First-principles data

- gaseous SnClBr, name: bromochlorotin: G0W0@ωB97X-D3(BJ)//ωB97X-D3(BJ) (remark: not checked against measurements) BE of occupied level 2 (levels counted from the highest, degeneracies grouped) 10.8 eV, BE of occupied level 3 (levels counted from the highest, degeneracies grouped) 11.9 eV, BE of occupied level 4 (levels counted from the highest, degeneracies grouped) 12.5 eV, BE of occupied level 5 (levels counted from the highest, degeneracies grouped) 15.8 eV, BE of occupied level 6 (levels counted from the highest, degeneracies grouped) 23.7 eV, BE of occupied level 7 (levels counted from the highest, degeneracies grouped) 24.6 eV
- the aqueous oxidation of the Si-Si bond of Si(OH)3-SiF3 (a cluster model of silicon) by peracetic acid, 3 further explicit waters, etchant at 1 mol/L, multistep oxidation: LC-ωPBE-D3(BJ)/SMD//B3LYP-D4 (remark: this method missed its lab check) maximum Gibbs energy rise from the reactants or any minimum to a later transition state at 25 °C 49.4 kJ mol⁻¹, log₁₀(k_TST/s⁻¹) per bond (25 °C, [etchant] = 1 M) 4.1
- H adsorbed on the Al/Sc-terminated Al3Sc(111) surface with 10.3 preadsorbed Sc atoms per nm², A = 1.16 nm²: rev-vdW-DF2 (remark: the program warned about an electronic state) minimum bond length from adsorbed-species hydrogen to surface scandium 2.08 angstrom
- hafnium dioxide (space group Pca2_1, no. 29), La-Ta pair (LaHf–TaHf), charge +1, spin 1/2, about C1 symmetry, nucleus: Hf with 7 O at 2.03 to 2.28 Å, 4.0 Å from the atom with the most spin: DFT-HSE06 (remark: a lower, rearranged state exists; the electron may be partly the host's own; the isotropic part lacks core polarization) isotropic hyperfine coupling constant of ¹⁷⁷Hf 13.6 MHz, ¹⁷⁷Hf anisotropic hyperfine parameter b (A∥ = a + 2b) 4.99 MHz
- amorphous SiO2 with 4.1 OH per nm², O atom (in C2H5OSi; bonded to C and Si) of the adsorbed product of the step O-H* + (O)2Si(OEt)2* → (O)3Si(OEt)* + EtOH (earlier: Si(OEt)4 binds at O-H and loses OEt as EtOH, then the grafted group loses OEt as EtOH to another O-H), coverage 0.69 per nm²: HSE06 ΔSCF on r2SCAN+rVV10 geometries (remark: its lab check passed, but had no case like this; one small patch, and a learned potential made the glass; the surface is metastable, as it has a lower form; the product may have lower forms) O 1s core ionization energy (relative to the vacuum level of the surface with no adsorbate, calibrated using one experimental peak) 537.81 eV, ΔEB(O 1s) relative to the substrate line -0.36 eV
- short-circuited RuO2(100)/Hf0.5Zr0.5O2(001)/RuO2(100) capacitor with a polar Pca2_1 film and O-terminated electrodes, 8 cation planes thick, ordered alloy, rutile RuO2 strained to fit the film, abrupt single-domain model, polarization counted from cubic fluorite, with 1/2 O added and 1/2 H added for each outermost cation at its top interface, polarized away from the top interface, at the interface that the polarization points away from: r2SCAN+rVV10 (remark: not checked against measurements; the film became distorted at an interface; the film reconstructed here) Zr(film)–O(electrode) contacts per unit interface area 3.8 per nm², closest Zr(film)···O(electrode) contact 2.15 angstrom, average length of interfacial contacts between Zr atoms of the film and O atoms of the electrode 2.43 angstrom, Hf(film)–O(electrode) contacts per unit interface area 2.5 per nm², closest Hf(film)···O(electrode) contact 2.20 angstrom, average length of interfacial contacts between Hf atoms of the film and O atoms of the electrode 2.26 angstrom
- Zn2SnO4 (space group P4122), Co on Sn's site: r2SCAN with HSE06 band edges (remark: such peaks were too low in GaN; this method missed its lab check on levels) luminescence band maximum for radiative capture of a hole by the defect with charge -1 1.41 eV
- gas-phase dissociative ionization e⁻ + Ta(CH2SiMe3)Cl4 → Ta(CH2SiMe3)Cl3⁺ + Cl + 2 e⁻: B2GP-PLYP-D3(BJ)//ωB97X-D3(BJ) (remark: not checked against measurements) thermochemical threshold Eth(0 K) 10.31 eV
- product complex of the gas-phase reaction Zr(N(CH3)2)4 + C6H5OH → Zr(OC6H5)(N(CH3)2)3 + HN(CH3)2, singlet; second reactant: a molecular model of a phenolic hydroxyl; surface modeled: an oxidised carbon mask, or a resist: PBE0-D3(BJ)//ωB97X-D3(BJ) (remark: not checked against measurements) H − H(separated reactants) at 298 K -145.2 kJ mol⁻¹
- fluorinated MgO(111), with 13.1 F per nm², reaction Mg(CH3)* + F* + CH4(g) → Mg(CH3)2* + HF(g) at a top Mg atom (originally bonded to 3 O and 3 F), 1.22 nm² cell: rev-vdW-DF2//r2SCAN+rVV10 (remark: not checked against measurements) reaction energy of the ligand's uptake 3.22 eV
- Al3GaP4 (space group P-43m, no. 215), In-on-Ga substitution (InGa), ordered phase of the alloy, optimal growth conditions for incorporation, chemical potentials of 0 eV (In) and -0.29 eV (Ga) relative to their elemental references: r2SCAN with HSE06 band edges (remark: not checked against measurements) E_form at the VBM (q = 0) 0.09 eV, formation energy with the Fermi level at midgap 0.09 eV
- adsorbed SiHI2 on Si-terminated CoSi2(111) carrying 9.0 pre-adsorbed Cl per nm², A = 1.12 nm²: RPBE//rev-vdW-DF2 (remark: the same calculation in rev-vdW-DF2 missed its lab check on clean surfaces; may include a further rebuilding of the surface) formation energy relative to HI(g), SiH4(g) and H2(g) 1.91 eV
- gas-phase protolysis WHCp2Cl + HCl → WCp2Cl2 + H2: r2SCAN-D4//ωB97X-D3(BJ) (remark: the same calculation in ωB97M-V missed its lab check on transition metals' reaction enthalpies) H(products) − H(reactants) at 298 K -45.7 kJ mol⁻¹
- Zn3MgSe4 (space group P-43m, no. 215), Ir-on-Zn substitution (IrZn), chemically ordered alloy: DFT-HSE06 (remark: spin-orbit coupling matters here, and is left out; less sure for a partly filled d or f shell; the host's gap may be too narrow) (1+/0) thermodynamic transition level above the valence band edge 0.82 eV, (1+/0) thermodynamic transition level below the conduction band edge 1.81 eV, (0/1−) thermodynamic transition level above the valence band edge 2.33 eV, (0/1−) thermodynamic transition level below the conduction band edge 0.30 eV
- gaseous ScCl3(OMe2), name: trichloro(dimethyl ether)scandium: binary-encounter-Bethe (BEB) theory on G0W0 levels//ωB97X-D3(BJ) (remark: not checked against measurements) σ_ion (total, electron impact, 100 eV) 20.6 Å², σ_ion (total, electron impact, 200 eV) 16.2 Å², σ_ion (total, electron impact, 500 eV) 9.48 Å², σ_ion (total, electron impact, 1000 eV) 5.73 Å²
- 4H-carborundum, Ga-F pair (Ga(Si)–F(i)), most stable geometry for each charge state: DD-r2SCAN (remark: the pair may not be bound; its two charges lie on unlike sites or axes; not checked against measurements) (0/2−) thermodynamic transition level above the valence band edge 1.45 eV, pressure coefficient of the (0/-2) charge transition level with respect to the valence band edge -2 meV/GPa, linear pressure coefficient of E_CBM − ε(0/-2) 5 meV/GPa
- amorphous InGaZnO4 (cooled at 3 K/ps), O atom (bonded to 2 Ga and 1 Zn; 2.90 Å from the defect) at an O vacancy with one H 3.6 Å away (charge -1; as H on metal; the missing O was bonded to 2 In and 1 Zn; the metals nearest to the vacant site are Zn at 1.4 Å, Ga at 1.5 Å, In at 2.4 Å, Zn at 2.9 Å and Zn at 3.5 Å): DFT-r2SCAN (remark: not checked against measurements; a learned potential made the glass; metals trap two of the electrons, and in HSE06 such forms are almost never as stable as charge +1; without the cell's charged background, about 0.2 eV higher per unit of positive charge; with the core hole its sign may differ) O 1s binding energy shift without final-state effects, relative to the O average in the defect-free film -0.26 eV, initial-state O 1s core-level binding energy shift relative to the same atom in the defect-free structure -0.12 eV
- bare W(110), ordered monolayer of C6H6O (R-OH → RO* + ½ H2, R = phenyl), 3.54 molecules per nm², 1 per cell: rev-vdW-DF2 (remark: this kind of calculation missed its lab check; such tilts were far too large) tail-group tilt (from surface normal) 74 degrees
- gold (space group Fm-3m, no. 225), potassium impurity atoms dissolved: optB86b-vdW on r2SCAN geometries (remark: the same calculation in r2SCAN missed its lab check on differences between solutes) equilibrium Ea for diffusion via vacancies, from the ground-state site 0.77 eV
- titanium silicocarbide (space group P6_3/mmc, no. 194), interstitial Rh atom (Rh(i)): RPBE on r2SCAN geometries (remark: not checked against measurements) solution energy of Rh relative to bulk Rh 0.10 eV
- amorphous 3:1:2 indium-gallium-zinc oxide, O atom (neighbours Ga at 1.86 Å (which has 4 O), In at 2.08 Å (6 O), In at 2.20 Å (6 O); 2.85 Å from the defect) at an O vacancy holding one H (charge -1; as H on metal; the missing O was bonded to 1 In, 1 Ga and 2 Zn; nearest metals Ga at 2.0 Å, Zn at 2.1 Å, Zn at 2.1 Å, In at 2.5 Å and Ga at 3.3 Å): LAK ΔSCF on r2SCAN geometries (remark: not checked against measurements; a learned potential made the glass; it may ionize in a larger cell; metals trap two of the electrons, and in HSE06 such forms are almost never as stable as charge +1; without the cell's charged background, about 0.2 eV higher per unit of positive charge) O 1s core-level binding energy shift relative to the O average in the defect-free film -0.25 eV
- elementary step H2O2* → OOH* + H* on Ir(111) precovered with 1.9 cyclopentadienyl groups per nm², A = 1.61 nm²: r2SCAN+rVV10//rev-vdW-DF2 (remark: the same calculation in rev-vdW-DF2 missed its lab check on clean surfaces' barriers; the layer has a lower arrangement that the search missed) ETS − EIS, with the adsorbed reactant as initial state 0.47 eV
- zirconium monocarbide (space group Fm-3m, no. 225), Ge interstitial migration: DFT-r2SCAN (remark: not checked against measurements) 3D migration barrier 2.90 eV, formation energy of the highest transition state for Ge migration, referenced to bulk Ge 8.60 eV, energy of the true interstitial relative to the lowest-energy configuration, in which it occupies a host site 1.07 eV, activation energy for migration as a true interstitial, with no stop on a host atom's site 1.83 eV
- the reaction N2O* → N2* + O* on Ru(0001) precovered with 0.6 cymene per nm², 1.59 nm² cell, cymene: p-cymene: optB88-vdW//rev-vdW-DF2 (remark: the same calculation in rev-vdW-DF2 missed its lab check on clean surfaces' barriers; any barrier to entering the layer is left out) energy of the activated complex relative to the reactant in the gas phase -1.22 eV
- H-terminated Ge(100)-(2×1) (one H per dimer atom), band of the symmetric C-H stretch of CH3 bonded to C (one mode per cell) at the reacting site after the step Ge-H* + Hf(NEtMe)4 → Ge-NEtMe* + HfH(NEtMe)3, simulation cell of 1.3 nm²: r2SCAN+rVV10 (remark: the product may have lower forms) average length of the bonds undergoing the stretching vibration 1.093 angstrom, bond-projected interatomic force constant in Cartesian coordinates 29.9 eV/Å²
- bulk BAs (F-43m) in which Mg substitutes for 3.12% of the B (N_Mg = 1.1×10²¹ cm⁻³), non-SOC calculation, ordered array of neutral impurities, host at its undoped r2SCAN lattice constants: DFT-r2SCAN (remark: the same calculation in HSE06 missed its lab check) conductivity effective mass of the undoped host with the same number of holes in the rigid-band model 0.347 m_e, unscreened ħω_p (undoped host, rigid bands, same hole concentration) 2.13 eV
- amorphous 5:1:6 indium-gallium-zinc oxide, O atom (bonded to 3 In and 1 Zn; 2.99 Å from the defect) at an O vacancy with one H 2.7 Å away (charge -1; as H on metal; the missing O was bonded to 1 In, 1 Ga and 1 Zn; the metals nearest to the vacant site are Ga at 1.6 Å, Zn at 1.7 Å, In at 2.3 Å, Zn at 3.2 Å and Zn at 3.7 Å): DFT-r2SCAN (remark: such values missed their lab check; a learned potential made the glass; it may ionize in a larger cell; metals trap two of the electrons, and in HSE06 such forms are almost never as stable as charge +1) ¹⁷O QCC (C_Q) 4.15 MHz, ηQ 0.24
- the gas-phase abstraction SnCl4 + SiCl3 → SnCl3 + SiCl4: ωB97X-D3(BJ) doublet TS entropy relative to isolated reactants (T = 298 K, p = 1 bar) -136.5 J/(mol K), ZPVE term in the enthalpy barrier for the doublet channel with respect to infinitely separated reactants -0.8 kJ mol⁻¹
- a Ga vacancy with added H near the interface of SiO2 on the polar faces of GaN, 3.3 Å into the GaN from interface 1, the Ga face, (0001), of GaN against SiO2: TASK (remark: one site in one model; one charge is only metastable; the defect moves or rebonds away from this site; an unsure charge correction; the same calculation in HSE06 missed its lab check) (+4/0) charge transition level above the VBM of GaN -0.11 eV
- GaF3(01-12) surface at a six-coordinate site, reaction GaBr2* + F* + HBr(g) → GaBr3* + HF(g) at a top Ga atom (originally bonded to 6 F), cell area 2.01 nm²: HSE06-D3(BJ)//r2SCAN+rVV10 (remark: not checked against measurements; a state may be metastable) reaction energy of the ligand's uptake 0.58 eV
- single Zn adatom on bare rutile TiO2(110), not reacted with the substrate: r2SCAN+rVV10 (remark: this method missed its lab check; depends on the slab's thickness) Eb = E_slab + E_atom − E_slab+atom 0.39 eV
- non-crystalline Mo54Si36N10, quenched from the melt, no thermal motion: r2SCAN + Kubo-Greenwood on PBEsol geometries (remark: this method missed its lab check on glasses; quenched so fast that a real film may be bonded otherwise; a learned potential made the glass) resistivity at 0 K 185 μΩ·cm